Formula, Case, Theory, Remark, Initial-state O 1s binding-energy shift (relative to its element's mean in the defect-free film) [eV], Initial-state O 1s binding-energy shift (relative to the same atom without the defect) [eV]
InGaZnO4 (amorphous), "O atom (bonded to 2 In, 1 Ga and 1 Zn; 3.28 Å from the defect) at an O vacancy holding two H (charge +2; as one H on metal and a hydroxyl; the missing O was bonded to 2 Ga and 1 Zn; nearest metals Ga at 2.0 Å, Zn at 2.1 Å, Ga at 2.5 Å, Ga at 3.1 Å and In at 3.4 Å)", r2SCAN meta-GGA, "not checked against measurements; a learned potential made the glass; without the cell's charged background, about 0.2 eV higher per unit of positive charge; with the core hole its sign may differ", 0.52, 0.40